Computed values

In3Al3Sb2As4 in P3m1 by DFT (r2SCAN) => lowest optical phonon frequency at Γ (imaginary shown as negative) 30.79 cm^-1
anhydrous copper nitroprusside (CuFeC$_{5}$N$_{6}$O), +2.4% biaxial strain in the (001) plane, other dimensions held by DFT-PBEsol => maximum site-projected spin moment 0.665 μ_B, E$_{strained}$ − E$_{unstrained}$ 11.82 meV atom⁻¹, mean in-plane stress σ$_{∥}$ (positive = tensile) 3.820 GPa
Al$_{6}$PtNiRh$_{4}$ in I4/mmm, no. 139 by optB86b-vdW => mean density of states in a window of roughly ±0.4 eV centred on E$_{F}$ 0.430 states/eV per atom
Pb$_{2}$AlDyMg in P3m1, no. 156 by DFT-PBEsol => cell volume per atom 27.1 A^3/atom
Ga$_{4}$MgSr in P6/mmm, no. 191 by DFT-PBEsol => E$_{form}$ -0.35 eV per atom
Sr$_{2}$RaSe$_{3}$ in P$\bar{3}$m1, no. 164, +2% biaxial strain in the (11-20) plane by DFT (r2SCAN) => lowest optical phonon frequency at Γ (imaginary shown as negative) 53.21 cm^-1, relative permittivity ε$_{r}$ (electronic contribution, averaged over directions) 4.668, n$_{avg}$ (long-wavelength limit, mean over directions) 2.161
NaKRbSb in P6$_{3}$mc, no. 186 by BLYP => lowest optical phonon frequency at Γ (imaginary shown as negative) 33.57 cm^-1
Al$_{7}$MgBa$_{2}$ in P$\bar{4}$m2, no. 115 by OFR2 => calculated band gap 0.00 eV